| Formula | Space group | Theory | Result |
|---|---|---|---|
| monoclinic MoNbW4 | C2/m | r2SCAN meta-GGA | nearest neighbours (W–W) 2.74 Å; nearest neighbours (Nb–Mo) 2.75 Å; nearest neighbours (W–Mo) 2.75 Å |
| monoclinic Au2Zn6Zr | C2/m | r2SCAN meta-GGA | nearest neighbours (Zn–Zn) 2.54 Å; nearest neighbours (Au–Zn) 2.62 Å; nearest neighbours (Zr–Zn) 2.83 Å |